DFT results

gas-phase reaction AlCpCl2 → AlCl2 + Cp by CCSD(T)//PBE0-D3(BJ) (remark: not checked against measurements) → bond dissociation enthalpy at 298 K 334.7 kJ/mol
gas-phase reaction ReF → Re + F by ωB97M(2)//PBE0-D3(BJ) (remark: a ground state's spin is unsure) → bond dissociation enthalpy at 298 K 407.9 kJ/mol
gas-phase reaction BHEt2 → BHEt + Et by r2SCAN-D4//PBE0-D3(BJ) (remark: not checked against measurements) → bond dissociation enthalpy at 298 K 387.6 kJ/mol
gas-phase reaction Al(SiH3)Cl2 → Al(SiH3)Cl + Cl by ωB97M(2)//PBE0-D3(BJ) (remark: not checked against measurements) → bond dissociation enthalpy at 298 K 486.6 kJ/mol
the gas-phase reaction LaCp3(OH2) → LaCp3 + H2O by r2SCAN-D4//PBE0-D3(BJ) (remark: not checked against measurements) → bond dissociation enthalpy at 298 K 56.1 kJ/mol
the gas-phase reaction SnFCl3 → SnFCl2 + Cl by ωB97M(2)//PBE0-D3(BJ) → bond dissociation enthalpy at 298 K 352.8 kJ/mol
gas-phase reaction NHCl2 → NHCl + Cl by r2SCAN-D4//PBE0-D3(BJ) (remark: not checked against measurements) → bond dissociation enthalpy at 298 K 186.6 kJ/mol
gas-phase reaction ZnMe(OiPr) → Zn(OiPr) + Me by CCSD(T)//PBE0-D3(BJ) (remark: the same calculation in ωB97M-V missed its lab check) → bond dissociation enthalpy at 298 K 324.3 kJ/mol
gas-phase reaction Co(CO)2(NO)(PMe3) → Co(CO)(NO)(PMe3) + CO by PBE0-D3(BJ) (remark: this method missed its lab check; the functionals disagree widely) → bond dissociation enthalpy at 298 K 155.8 kJ/mol, reaction entropy at 298 K and 1 bar 171 J/(mol K)
gas-phase reaction SnCl2(CO) → SnCl2 + CO by CCSD(T)//PBE0-D3(BJ) (remark: not checked against measurements; a ligand is only loosely held) → bond dissociation enthalpy at 298 K 13.2 kJ/mol
the gas-phase reaction VBr4 → VBr3 + Br by CCSD(T)//PBE0-D3(BJ) (remark: the program warned about an electronic state) → bond dissociation enthalpy at 298 K 256.8 kJ/mol
gas-phase reaction SiF3(StBu) → SiF3 + StBu by r2SCAN-D4//PBE0-D3(BJ) (remark: not checked against measurements) → bond dissociation enthalpy at 298 K 378.5 kJ/mol